CCSD(T)//PBE0-D3(BJ) predicts that the gas-phase reaction Cu(hfac)(NMe3) → Cu(hfac) + NMe3 (hfac: hexafluoroacetylacetonato) has a DH_298 (bond dissociation enthalpy) of 165.1 kJ/mol. r²SCAN+rVV10 gives an isolated slab of 4 cation layers cleaved from bulk Fm-3m fluorite CeO<sub>2</sub> parallel to (111) (no adsorbates) (remark: not checked against measurements; the k-mesh can miss a band edge) an ionization energy averaged over both surfaces of 6.60 eV, an average electron affinity (EA) of the top and bottom surfaces of 4.47 eV and a computed band gap (counting any surface states) of 2.13 eV.